First-principles data

We ran HISS on chromium on the zinc site in sphalerite (ZnS) (net spin 4 μB at charge 0 and 5 μB at charge -1) and found that its configuration coordinate displacement ΔQ for the 0/-1 transition is 2.02 amu^½ Å and its largest atom displacement on changing charge state, 0/-1 is 0.09 Å.
When a pair made of the hydrogen interstitial and the hydrogen interstitial in ZrSiO₄ in I4₁/amd (charge 0, C2 symmetry, local vibrational mode: the highest of 2, mainly a stretch of H-H) is calculated with r²SCAN, the vibrational frequency in the harmonic approximation is 4433 1/cm and the harmonic wavenumber with deuterium substituted for both of the defect's hydrogen atoms is 3136 1/cm.
When an O atom (bonded to 2 In and 2 Zn; 3.57 Å from the defect) at an O vacancy holding one H (charge -1; as H on metal; the missing O was bonded to 3 In; nearest metals In at 1.8 Å, In at 2.1 Å, In at 2.7 Å, In at 3.5 Å and In at 3.6 Å) in amorphous In-Zn-O with In:Zn = 2:1 is calculated with r²SCAN (remark: not checked against measurements; a learned potential made the glass; it may ionize in a larger cell; metals trap two of the electrons, and in HSE06 such forms are almost never as stable as charge +1; without the cell's charged background, about 0.2 eV higher per unit of positive charge; with the core hole its sign may differ), the initial-state O 1s core-level shift (CLS) from the mean O binding energy in the defect-free film is 0.10 eV and the initial-state O 1s core-level binding energy shift relative to the same atom in the defect-free structure is -0.26 eV.
We ran GGA-PBEsol on the band of the symmetric Mo-O stretch of O bonded to Mo and two Zr (mixed with the skeletal bend at Zr bonded to seven O; skeletal bend at Zr bonded to six O; one mode per cell) at the reacting site after the step O-H* + MoO2Cl2 → O-MoO2Cl* + HCl on hydroxylated m-ZrO₂(001) surface at a bridging OH coverage of 7.5 nm⁻² (1.1 nm² cell) (remark: the product may have lower forms) and found that its mean length of the bonds involved in the stretch is 1.980 Å.
When the dissociation of GeCl₄(NH₃) into GeCl₃(NH₃) and Cl in the gas phase is calculated with CCSD(T)//ωB97X-D3(BJ) (remark: not checked against measurements), the ΔE_diss(0 K) is 3.45 eV.
We ran PBE0-D3(BJ)//ωB97X-D3(BJ) on the gas-phase dissociative electron attachment e⁻ + Ti(NMe2)3(O2CH) → Ti(NMe2)2(O2CH) + NMe2⁻ (remark: not checked against measurements) and found that its Eth (thermochemical, 0 K) is 2.39 eV.
When the recoil ejection of Cl from the surface of initially bare cubic TaN(100), then modified (N replaced by 3 Cl: 5.2 per nm²) (kick along the outward normal to the Cl atom, which has 4 Cl-Ta bonds to the surface and is outermost, 0.77 nm² cell at 0 K) is calculated with r²SCAN (remark: not checked against measurements), the unrelaxed removal energy of neutral Cl (all atoms fixed) is 4.78 eV.
We ran HSE06 ΔSCF on r2SCAN+rVV10 geometries on an N atom (bonded to H and 2 C, and to Al of the surface; donating 2 H bonds to F) of intact adsorbed HNMe2 on partially F-terminated AlN(0001) (three F to every four top Al atoms) (coverage 1.00 per nm²) (remark: not checked against measurements; the slab has an unscreened polarization field; a bond of the surface opens) and found that its N 1s core-level shift relative to N bonded to H and 2 C in gas-phase HNMe2 is 1.38 eV.
When wurtzite ZnO with Zr on 2.08% of the cation sites and compensating vacancies on 2.08% of the cation sites (stress-free, one quasi-random Zn46ZrO48 cell) is calculated with DFT-LDA (remark: not checked against measurements), the cell parameter a is 3.207 Å and the cell parameter c is 5.094 Å.
When the gas-phase dissociative electron attachment e⁻ + Ge(allyl)2 → Ge(allyl)⁻ + allyl is calculated with CCSD(T)//ωB97X-D3(BJ) (remark: not checked against measurements), the Eth (thermochemical, 0 K) is 1.32 eV.
We ran PBEsol ΔSCF on r2SCAN+rVV10 geometries on a surface O atom (bonded to Ir, and to Ti of the adsorbate; 0.8 Å above the adsorbate-free surface's top heavy atom) beside reacted TiBr4 (split into Br3Ti (on Ir and O) and Br (on Ir)) on Ir(111)-(2×2)-O (θ = 1/4, fcc sites) (coverage 0.98 per nm²) (remark: its lab check passed, but had no case like this; other products may be lower) and found that its binding energy of the O 1s photoemission line (zero at the Fermi level, calibrated using one measured line) is 529.51 eV.
When the reaction AsH3(g) → AsH2* + H* (dissociative adsorption; AsH2 goes to the In atom and H to the Sb atom) at two bonded surface atoms (bare In and bare Sb) on clean InSb(110) (1.80 nm² cell) is calculated with HSE06-D3(BJ)//r2SCAN+rVV10 (remark: not checked against measurements), the adsorption energy before reaction, E(adsorbed) − E(separated) is -0.73 eV, the energy of reaction, from isolated reactants to product is -0.31 eV and the reaction energy relative to the separated reactants, product at the best site found is -0.65 eV.
When gaseous AlCpH2 (name: (cyclopentadienyl)dihydridoaluminium) is calculated with binary-encounter-Bethe (BEB) theory on G0W0 levels//ωB97X-D3(BJ) (remark: not checked against measurements), the Maxwellian electron-impact ionization rate coefficient at Te = 2 eV is 6.1e-16 m³/s, the Maxwellian electron-impact ionization rate coefficient at Te = 3 eV is 4.3e-15 m³/s, the Maxwellian electron-impact ionization rate coefficient at Te = 5 eV is 2.5e-14 m³/s and the Maxwellian electron-impact ionization rate coefficient at Te = 10 eV is 1.2e-13 m³/s.
We ran LAK on r2SCAN geometries on a hydroxyl's O at an O vacancy holding two H (charge +2) in amorphous Ga-Zn-O with Ga:Zn = 1:1 (remark: such values missed their lab check; a learned potential made the glass; some sites include a lasting rearrangement of the glass) and found that its mean magnitude of the ¹⁷O quadrupolar coupling constant C_Q over 8 sites is 6.42 MHz, its minimum magnitude of the ¹⁷O quadrupolar coupling constant C_Q over 8 sites is 4.92 MHz, its unsigned ¹⁷O QCC (C_Q), max. over 8 sites is 7.26 MHz, its site-to-site variation in the absolute ¹⁷O quadrupole coupling constant C_Q (1σ, 8 sites) is 0.81 MHz, its mean abs(C_Q) of ¹⁷O over 3 sites coordinated by 2 Ga is 7.13 MHz and its mean abs(C_Q) of ¹⁷O over 3 sites coordinated by 3 Zn is 5.61 MHz.
When the Al(CH₃)₂BrCl* → Al(CH₃)₂Br* + Cl* step on Al-terminated D0₂₃-ZrAl₃(110) is calculated with harmonic transition-state theory on RPBE//rev-vdW-DF2, the log10 of the forward rate constant in s⁻¹ at 200 °C is 6.1, the log10 of the forward rate constant in s⁻¹ at 300 °C is 7.3, the log10 of the forward rate constant in s⁻¹ at 400 °C is 8.0 and the common logarithm of the rate constant of the back reaction in s⁻¹ per site, at 300 °C and unit coverages is 6.1.
When an O vacancy near the interface of Al-doped HfO₂/SiO₂ on Si(001) (0.8 Å into the amorphous SiO2 from interface 2, the first interface of SiO2 with HfO2, total charge 0, reaction: Si-Si + HF → Si-F + H-Si) is calculated with r²SCAN (remark: one path at one site in one model; may include a change elsewhere in the stack; only H's modes are counted, with one too many at the saddle; not checked against measurements), the ZPE correction to the forward barrier (H) is -0.036 eV, the ZPE correction to the forward barrier (D) is -0.026 eV, the ZPVE correction to the reverse reaction barrier with H is 0.008 eV, the zero-point vibrational energy correction to the reverse activation barrier, deuterium isotope is 0.005 eV, the ZPE correction to ΔE_rxn with ordinary hydrogen (protium) is -0.044 eV and the reaction ZPE change, products minus reactants, with D is -0.031 eV.
When the reaction Zr(acnac)3* + F* → Zr vacancy + ZrF(acnac)3(g) (acnac = 4-iminopent-2-en-2-olate) at a top Zr atom (originally bonded to 6 F) on β-ZrF₄ (100) surface (1.54 nm² cell) is calculated with ωB97M-V//r2SCAN+rVV10 (remark: not checked against measurements; a state may be metastable; crowded by its periodic images), the etch product desorption energy is 3.59 eV.
When Cl trapped at a vacancy of B in NbB2 in P6/mmm (Cl next to 1 B, including the vacancy's formation, Cl taken from Cl2 gas, removed B referred to the pure element) is calculated with RPBE on rescaled r2SCAN geometries (remark: not checked against measurements; the real crystal is probably full of vacancies, unlike this ideal one), the solution energy E_sol excluding zero-point energy is 8.24 eV and the energy of dissolution (r2SCAN ZPVE included) is 8.28 eV.
We ran r²SCAN on a Zn atom (bonded to 4 O; 3.93 Å from the defect) at an O vacancy holding one H (charge +1; as H on metal; the missing O was bonded to 4 Zn; nearest metals Zn at 1.9 Å, Zn at 2.0 Å, Zn at 2.0 Å, Zn at 3.0 Å and Zn at 3.5 Å) in amorphous In-Zn-O with In:Zn = 1:3 (remark: such values missed their lab check; a learned potential made the glass; the sign means little, as η is near 1) and found that its ⁶⁷Zn quadrupolar coupling constant C_Q is -22.1 MHz and its quadrupolar asymmetry is 0.96.
When Be/Sn co-doped zinc-blende GaN (4.17% Be and 4.17% Sn, as fractions of cation sites) (stress-free, one quasi-random Ga44Be2Sn2N48 cell) is calculated with DFT-LDA (remark: not checked against measurements), the cell parameter a is 4.456 Å.
We ran BEEF-vdW on rescaled rev-vdW-DF2 geometries on Mn in place of one Ru atom 0.8 Å below the stepped Ru(10-15) surface (remark: the same calculation in rev-vdW-DF2 missed its lab check on pure metals; its moment differs between functionals, so its structure may too) and found that its substitution energy relative to an isolated Mn atom and bulk Ru is -3.65 eV and its impurity segregation energy, E(this site) − E(same site type 3.9 Å deep) is -0.31 eV.
When a pair made of strontium on the hafnium site and tantalum on the hafnium site in monoclinic HfO₂ in P2₁/c (charge -2, spin 1/2, about C1 symmetry, nucleus: O with 1 Hf at 1.98 Å, 1 Ta at 2.00 Å and 1 Sr at 2.43 Å, 2.0 Å from the atom with the most spin) is calculated with DD-PBE0 on HSE06 geometries (remark: the sign means little, as η is near 1), the quadrupolar coupling constant χ of oxygen-17 is -2.06 MHz.
We ran r²SCAN on an O atom (bonded to 3 Ga at 1.87 to 1.95 Å) (the higher in coupling of 2 such) in amorphous Ga-Zn-O with Ga:Zn = 5:1 (defect-free, quenched sample 4) (remark: such values missed their lab check; a learned potential made the glass) and found that its ¹⁷O NMR quadrupolar coupling parameter C_Q is 4.76 MHz and its quadrupolar asymmetry is 0.62.
We ran r2SCAN+rVV10//rev-vdW-DF2 on the reaction Cu(Cp)* + H* → Cu* + CpH* on Al/Cu-terminated η2-CuAl(001) (axes b < c < a) (remark: this method puts whole depositions too far uphill) and found that its ΔE_rxn (species adsorbed separately) is 0.16 eV.